We ran hybrid DFT (HSE06) on tetragonal AlLaCaO4 (I4mm) and found that its formation energy per atom is -3.29 eV/atom.

When tetragonal PtRh3 (I4/mmm) is calculated with DFT (r2SCAN), the formation energy per atom is -0.02 eV/atom.

When half-Heusler BiPtDy is calculated with DFT (r2SCAN), the formation energy per atom is -1.19 eV/atom.

When orthorhombic Cu3Ni9Ta4 (Pmm2) is calculated with DFT (PBEsol), the formation energy per atom is -0.28 eV/atom.